According to isotropic Eliashberg theory in r2SCAN, In$_{3}$S$_{4}$ in Cmmm has a T$_{c}$ (isotropic Migdal–Eliashberg) of 0.2 K.

According to isotropic Eliashberg theory in r2SCAN, NbMoN in I4$_{1}$md (spin-orbit: if heavy) has a T$_{c}$ (isotropic Migdal–Eliashberg) of 1.3 K.

According to isotropic Eliashberg theory in r2SCAN, rock-salt zirconium nitride in Fm-3m (spin-orbit: if heavy) has a T$_{c}$ (isotropic Migdal–Eliashberg) of 13.6 K. Experiment gives it a superconducting temperature of 9.8 K (B1 (NaCl), maximum reported, may be off-stoichiometric).

At the isotropic Eliashberg theory in r2SCAN level, BaZnGa in P6/mmm (spin-orbit: if heavy) shows a T$_{c}$ (isotropic Migdal–Eliashberg) of 1.0 K.

At the isotropic Eliashberg theory in PBEsol level, BiSnSe$_{3}$ in P2$_{1}$/m shows a T$_{c}$ (isotropic Migdal–Eliashberg) of 2.6 K.

At the isotropic Eliashberg theory in r2SCAN level, Mo$_{3}$C$_{2}$ in Pmn2$_{1}$ shows a T$_{c}$ (isotropic Migdal–Eliashberg) of 6.6 K. As measured, Mo3C2 (complex hexagonal, P63/mmc) has a superconducting temperature of 9 K (transition midpoint, quenched, sensitive to quench severity).

At the isotropic Eliashberg theory in r2SCAN level, NiAl2 in Fm-3m shows a T$_{c}$ (isotropic Migdal–Eliashberg) of 0.0 K.

According to isotropic Eliashberg theory in r2SCAN, Ti$_{2}$MoC$_{2}$ in C2/m has a T$_{c}$ (isotropic Migdal–Eliashberg) of 2.1 K.

At the isotropic Eliashberg theory in PBEsol level, Nb$_{4}$MoGaAl$_{2}$ in I4/mcm shows a T$_{c}$ (isotropic Migdal–Eliashberg) of 6.1 K.

According to isotropic Eliashberg theory in r2SCAN, HfZrN2 in I41/amd has a T$_{c}$ (isotropic Migdal–Eliashberg) of 12.4 K.

At the isotropic Eliashberg theory in r2SCAN level, Ti$_{2}$NbCN$_{2}$ in P6$_{3}$mc shows a T$_{c}$ (isotropic Migdal–Eliashberg) of 15.5 K.

At the isotropic Eliashberg theory in r2SCAN level, In2AlS4 in Fd-3m (spin-orbit: if heavy) shows a T$_{c}$ (isotropic Migdal–Eliashberg) of 0.2 K.